First-principles data

Calculations on a surface Ir atom (bonded to 9 Ir, and to C of the adsorbate; 0.1 Å above the adsorbate-free surface's top heavy atom; one of 2 alike) beside intact adsorbed CF2 on clean Ir(111) (surface coverage 0.98 nm⁻²) with r2SCAN on r2SCAN+rVV10 geometries yield a Bader effective charge of iridium in the ground state of 0.04 e and a net Bader charge of the core-ionized iridium atom, core-hole charge included of -0.12 e.